{"compound": "NiSb3Zr5", "space_group": "P63/mcm", "system": "Au_Ni center, site fraction 1/4", "method": "HISS", "remark": "doubtful: the cells may be in different spin or electronic states, so their differences needn't come from the stated change", "density of states within about 0.4 eV of the Fermi level [states/eV per atom]": 0.452}
{"compound": "I2Mg", "space_group": "P3m1", "system": "2D sheet, 2 monolayers", "method": "HSEsol", "mean electron effective mass [electron masses]": 0.38}